Calculated properties

hybrid DFT (HSE06) gives Mo6BiY11Ba18O54 [C2/m] a theoretical band-gap energy (incl. SOC) of 0.84 eV.

r²SCANh predicts that IrSn15Ti4O39F [P1] has a theoretical band-gap energy (incl. SOC) of 1.51 eV, a calculated density of 6.68 g/cm^3 and a decomposition energy (negative if stable) of 47 meV/atom.

hybrid DFT (HSE06) gives Mg31Zn8RuO40 [P4/mmm] a theoretical band-gap energy (incl. SOC) of 2.59 eV.

hybrid DFT (HSE06) predicts that Dy9Nd6H4O15F11 [Cm] (remark: 4f levels left out) has a theoretical band-gap energy (incl. SOC) of 5.39 eV.